Calculated properties

Q: What does HSE06 hybrid DFT give for Ga substituting for Al in CuHg2AlSe4 in I-4 (1 in 4)?
A: The computed widest gap near the Fermi level is 0.765 eV and the computed gap between filled and empty levels is 0.765 eV.